Computed values

TASK run on near-interface Ga vacancy, HfO2 on (0001) GaN, 6.1 Å deep in GaN from interface 1, the Ga-polar (0001) face of GaN in contact with HfO2, 4-fold N coordinated (remark: one site in one model; a metastable level in HSE06; the defect moves or rebonds away from this site; the same calculation in HSE06 missed its lab check) finished: (+3/+2) charge transition level above the VBM of GaN = 0.60 eV
r²SCAN run on interstitial H near the interface of Al2SiO5 on GaN(0001), 2.8 Å into the amorphous Al2SiO5 from interface 2, the N face, (000-1), of GaN against Al2SiO5, bonded to 1 O at charge +1, bonded to 1 Al at charge -1 (remark: one site in one model; a metastable level in HSE06; its depth differs with its charge; the same calculation in HSE06 missed its lab check) finished: (0/-1) charge transition level above the VBM of GaN = 0.26 eV
TASK run on V_N near the Si3N4/GaN interface on the polar faces of GaN, d = 6.0 Å into GaN, interface 2: N-polar GaN(000-1)/Si3N4 (remark: one site in one model; one charge is only metastable; the same calculation in HSE06 missed its lab check) finished: (+3/+2) charge transition level above the VBM of GaN = -0.14 eV, (+3/+1) charge transition level above the VBM of GaN = -0.20 eV, (+2/+1) charge transition level above the VBM of GaN = -0.25 eV
HSE06 run on C on Ga's site with added H near the interface of SiO2 on the polar faces of GaN, d = 3.7 Å into GaN, interface 1: Ga-polar GaN(0001)/SiO2 (remark: one site in one model; a metastable level; the passivant doesn't stay bonded at the defect; this method missed its lab check) finished: (+2/+1) charge transition level above the VBM of GaN = 2.12 eV, (+1/0) charge transition level above the VBM of GaN = 1.58 eV
r²SCAN run on substitutional N on the O site near the interface of Al2O3 on GaN(0001), amorphous Al2O3 side of interface 1, 1.1 Å in, GaN Ga face (0001), bonded to 2 Al + 1 Ga (remark: one site in one model; one charge is only metastable; includes a wider rearrangement of the stack; its depth differs with its charge; the same calculation in HSE06 missed its lab check) finished: (+1/0) charge transition level above the VBM of GaN = -1.28 eV